DFT results

formula; symmetry; theory; shear modulus G [GPa]; elastic modulus (E) [GPa]
Rb2S3Si; C2/m, monoclinic; r2SCAN; 8; 21
CuO3Se; P-1, triclinic; r2SCAN; 18; 43
C3Cr2Er2; C2/m, monoclinic; r2SCAN; 83; 212
CuO4Sr; P-1, triclinic; r2SCAN+U+rVV10; 25; 67
Cs2GeSe3; C2/m; r2SCAN+rVV10; 7; 17
weberite-type Na2O7Te2; -; r2SCAN; 81; 196
Ca8La8Mn7Fe8ScO48; P1; r2SCAN+U; 88; 227
Ba3Ta4O12; Im-3m; r2SCAN+rVV10; 123; 307
HfTaB2; Amm2; r2SCAN; 197; 467
IrPt; R-3m; r2SCAN; 121; 323
Ca2Ga3Zn; Cm, monoclinic; r2SCAN; 42; 101
ordered Mg0.25Cd0.75Te; P-4m2, tetragonal; r2SCAN+rVV10; 13; 36
Al4PdRu3; Pmmm, orthorhombic; r2SCAN; 118; 297
N4O3Si3Y2; P-421m, tetragonal; r2SCAN+rVV10; 104; 260
Fe2Ga3Mn; Cmmm, orthorhombic; r2SCAN; 66; 169
TlCu3Se2; C2/m; r2SCAN; 16; 44